DFT results

## CdZnSeTe in I212121, Sb_Se (site 2 of 2), substituted fraction x = 1/8
PET-OMat-S (machine-learned potential) results
ΔE_sub: 1.71 eV

## rock-salt hafnium monocarbide, Bi_Hf, substituted fraction x = 1/16
HISS results
density of states N(E) averaged over approximately EF ± 0.4 eV: 0.131 states/eV per atom

## Ca3Ag3AsSb2 in P-62m, (10-10) surface, film thickness 19.0 Å
DFT (LDA) results
WF: 3.28 eV

## TiCrAs in P-62m, Cr_As^{0} (next to 3 Cr and 6 Ti), 27-atom cell, μi = μi(pure element)
DFT-HSE06 results
remark: doubtful: it includes the strain energy of another functional's geometry
energy of formation: 3.99 eV

## La2Zn2AsSbO2 in P4mm, Ga_Zn, Ga doping level: 6.25%
DFT-HSE06 results
calculated widest band gap in the vicinity of the Fermi level: 0.478 eV
calculated ε(lowest unoccupied) − ε(highest occupied): 0.000 eV

## RbAgS3, (001) surface slab, ~10 Å thick, indexed on the ordered crystal's axes, outermost S replaced by Se
DFT-HSE06 results
calculated VBM–CBM gap: 2.32 eV

## TiRh3 in Pm-3m, Re_Ti, Re doping level: 25%
DFT-PBEsol results
density of states N(E) averaged over approximately EF ± 0.4 eV: 0.682 states/eV per atom

## TaW3S4Se4 in Cm, As substituting for Se (site 4 of 4), 1 in 8
vdW-DF-C09 results
remark: doubtful: it includes the strain energy of another functional's geometry
ΔE_sub: 1.72 eV

## HfTa5W6 in C2/m, Va_Ta^{0} (site 1 of 3), 24-atom cell, μi = μi(pure element)
DFT-HSE06 results
remark: doubtful: it includes the strain energy of another functional's geometry
energy of formation: 5.67 eV

## W4Te5S3 in Cm
optPBE-vdW results
ΔHf: -0.34 eV per atom

## MgPtSn in P-62m, (10-10) surface, film thickness 17.2 Å
DFT-PBEsol results
remark: doubtful
density of states N(E) averaged over approximately EF ± 0.2 eV: 0.341 states/eV per atom

## Ba6Cu3Al2Ga19 in P2, distant dopant pair
MACE-MPA-0 (machine-learned potential) results
energy of the pair relative to the two isolated defects: 0.128 eV

## CdI2-type silicon(IV) sulfide
HSE06+D3 results
a-axis lattice constant: 3.258 Å
c-axis lattice parameter: 5.969 Å
theoretical density: 2.791 g/cm^3
average nearest-neighbor distance: 2.288 Å
mean interlayer distance: 5.969 Å
observed: SiS2 (orthorhombic, Ibam): density 2.02 g/cm³

## SrBi2HfSO5 in P1
DFT-PBEsol results
remark: doubtful: the cell and its end members may not have kept one structure
mixing energy relative to SrBi2HfO6 and SrBi2HfS6 in the R3 structure: -8.323 meV/atom

## Sr2Ca2SbBiO in I4mm, (100) surface, film thickness 11.9 Å
r2SCAN+rVV10 results
specific surface energy: 1.11 J/m^2

## ScZnIn in P63mc, Zn_i^{0}, 36-atom cell, μi = μi(pure element)
vdW-DF2 results
remark: doubtful: it includes the strain energy of another functional's geometry
energy of formation: 1.79 eV

## TiSn4Se10, Va_Se^{0} (site 1 of 5) in a sheet, 30-atom host supercell
DFT-r2SCAN results
thickness t measured between outermost atomic centres: 3.599 Å
mean outward relaxation of the nearest neighbours around the defect: 0.190 Å
largest atomic shift in the host crystal: 0.587 Å

## InGa3S4 in R3m, In_S^{0} (site 2 of 4), 32-atom cell, μi = μi(pure element)
DFT-r2SCAN results
remark: doubtful: it includes the strain energy of another functional's geometry
energy of formation: 3.29 eV

## CaY2HfAs4 in P2/m
r2SCAN+SOC results
density of states N(E) averaged over approximately EF ± 0.4 eV: 0.127 states/eV per atom

## B2 RhGa in Pm-3m, (110) surface, film thickness 10.6 Å
GAM results
remark: doubtful: it includes the strain energy of another functional's geometry
specific surface energy: 1.51 J/m^2

## Y2AuIn8 in Cmmm, Y_In^{0} (site 3 of 3), 33-atom cell, μi = μi(pure element)
DFT (LDA) results
remark: doubtful: it includes the strain energy of another functional's geometry
energy of formation: -0.61 eV

## Zr3As2, (001) surface slab, ca. 10 Å thick
WC results
WF: 3.49 eV

## magnesium aluminum oxide spinel in Fd-3m, Bi_Mg, substituted fraction x = 1/8
DFT (LDA) results
remark: doubtful: it includes the strain energy of another functional's geometry
ΔE_sub: 8.98 eV

## Ba2AuS2Br in R-3m
GAM results
average volume per atom: 39.4 Å³ per atom